First-principles data

r2SCAN with HSE06 band edges predicts that the point defect $\mathrm{Ni_{B}}$ in cubic BN (space group F$\bar{4}$3m, #216) (remark: a charge may not be stable; a further charge may be stable; this method missed its lab check) has an upper limit of the stable charge-state range of 2 e. DD-PBE0 on r2SCAN geometries predicts that Li interstitial in a-Al$_{2}$SiO$_{5}$ (for q = 0, averaged over cells with only the lowest-energy site of each counted) (remark: not checked against measurements; a learned potential made the glass; charge or spin leaves the guest in some cells; an electronic state is unsure) has a solution energy with a gas-phase Li atom as reference of -1.58 eV. RPBE//r2SCAN+rVV10 predicts that the etch step *GaCl + Cl2(g) → *GaCl-Cl + Cl (on 1 N) (Cl2 splitting its Cl-Cl bond; once the site has reacted with 1 Cl2) on clean GaN(10$\bar{1}$0) slab (lateral cell area of 0.99 nm²) (remark: not checked against measurements) has a reactant adsorption energy before reaction (negative means binding) of -0.23 eV. HISS predicts that H interstitial in amorphous In-Ga-Zn-O (In:Ga:Zn = 4:1:1) (avg. over sites) (remark: a learned potential made the glass; not checked against measurements) has a thermodynamic transition level (+1/-1) below E$_{C}$ (only the hydride considered at q = -1) of -0.73 eV. r2SCAN gives Cu substituting for Pt at an intrinsic stacking fault (ISF) on (111) in cubic Pt (space group Fm$\bar{3}$m, #225) a Bader charge on Cu at the site closest to the fault plane of 0.48 e, a nearest-neighbour distance of Cu at the site closest to the fault plane of 2.751 Å, a QTAIM charge of Cu at a site remote from the fault of 0.48 e, a nearest-neighbor distance of Cu far from the fault of 2.743 Å and a relaxation volume far from the fault of -3.3 Å³. RPBE predicts that a 5-atom Co cluster on Ir(111) (unreacted with the surface) (remark: the same calculation in r2SCAN+rVV10 missed its lab check) has an energy of the heaped or upright form less the flat-lying form of 0.64 eV. transition-state theory on optB88-vdW//r2SCAN+rVV10 gives the reaction Ru(PhEt)(Et-chd) → Ru(PhEt)* + Et-chd (Ru(PhEt)(Et-chd) = (1-ethyl-1,4-cyclohexadiene)(ethylbenzene)ruthenium) on Si(100)-(2×1) with H-Si-Si-H surface dimers (one H per dimer atom) (lateral cell area 1.18 nm², under 10 Pa of gas) (remark: r2SCAN+rVV10 missed its lab check on sticking probabilities; a lower path may exist; from a constrained structure, not a true saddle; with estimated vibrations) an Arrhenius activation energy of the reaction from the adsorbed state at 250 °C of 0.36 eV, a decadic logarithm of the rate coefficient in s⁻¹ for reaction out of the adsorbed state at 250 °C of 7.0 and a log10 of the reactive sticking coefficient at 250 °C of -4.0. rev-vdW-DF2//r2SCAN+rVV10 gives the reaction HfCpCl3 → HfCl3* + C5H5* (HfCpCl3 = trichloro(cyclopentadienyl)hafnium) at a full inhibitor layer of aniline (bound by aniline → C6H6N* + ½ H2; 5.4 per nm²) on bare Cu(111) (1.48 nm² cell) (remark: not checked against measurements; a surface atom is drawn up, over an unknown barrier; from a constrained structure, not a true saddle) a ΔE$_{TS}$ (vs. separated reactants) of 2.82 eV, a surface reaction barrier starting from the adsorbed state of 3.24 eV and an increase in TS energy caused by the inhibitor, relative to the uninhibited surface, each at its best site of 2.51 eV. r2SCAN gives a Ga atom (bonded to 4 O; 3.75 Å from the defect) at an O vacancy holding one H (charge -1; as H on metal; the missing O was bonded to 2 Ga and 1 Zn; nearest metals In at 1.8 Å, Zn at 2.1 Å, Ga at 2.7 Å, In at 3.0 Å and Ga at 3.1 Å) in In-Ga-Zn oxide (amorphous, 1:1:2 metal atomic ratio) (remark: not checked against measurements; a learned potential made the glass; it may ionize in a larger cell; metals trap two of the electrons, and in HSE06 such forms are almost never as stable as charge +1; without the cell's charged background, about 0.2 eV higher per unit of positive charge; with the core hole its sign may differ) a Ga 1s binding energy shift in the initial-state approximation, relative to the Ga mean in the pristine film of -0.13 eV and an initial-state chemical shift of the Ga 1s XPS binding energy from the same atom's defect-free value of 0.08 eV. LAK predicts that Pt2Si (space group I4/mmm) (remark: not checked against measurements) has a combined area of the spin-up and spin-down Fermi surfaces of 28.1 Å⁻², a mean Fermi velocity v$_{F}$ of 12.4 ×10⁵ m/s and a density of states at the Fermi level of 0.230 states/(eV atom). r2SCAN gives O interstitial in amorphous In-Ga-Zn-O (In:Ga:Zn = 1:4:1) (at a site where it rests at charge 0 as a peroxide ion, with O bonded to Ga at 1.92 Å, Ga at 1.95 Å, and O bonded to Ga at 2.03 Å, Zn at 2.06 Å, Fermi level at the conduction band minimum, against ½O2) (remark: a learned potential made the glass; not checked against measurements, and a related check on crystals missed; a single hole may be bound too weakly; one site in one model) an E$_{f}$ (q = -1) of -0.04 eV. transition-state theory on r2SCAN+rVV10 gives the reaction MoO2Cl2 → MoO2Cl* + Cl* at a full inhibitor layer of methanethiol (bound by MeSH → CH3S* + ½ H2; 7.8 per nm²), less one molecule per cell, on clean Mo(110) surface (lateral cell area 1.54 nm², under 10 Pa of gas) (remark: not checked against measurements; a product has no bond to the surface, and might desorb; its electronic state is in doubt; the product can fall back, so it assumes a further step that takes 1 s; with estimated vibrations) a log10(r$_{net}$ / s⁻¹) per site at 250 °C, competing reactions neglected of -17.8, a log10(r$_{net}$ / s⁻¹) per site at 400 °C, competing reactions neglected of -13.9 and a log10(r$_{net}$ / s⁻¹) per site at 550 °C, competing reactions neglected of -11.4.